compound & symmetry & theory & average volume per atom [A^3/atom] \\
\hline
Ta$_{3}$ReRu$_{2}$ & P$\bar{3}$m1, trigonal & PBE & 16.1 \\